compound, symmetry, system, functional, remark, average DOS within approximately ±0.2 eV of the Fermi level [states/eV per atom]
WGeSi, Fmm2, -, r2SCAN meta-GGA, -, 0.112
FePTe3, C2/m, -, optB88-vdW, "doubtful: the average over energy may be far from the value at the Fermi level itself, and can even change the other way", 0.561
IrNiCuAl3, P4mm, "(110) surface, 4.2 Å film", r2SCAN meta-GGA, -, 0.463
Nb2WMo2, Fmm2, "(010) surface, 4.6 Å film", DFT (PBE), -, 1.135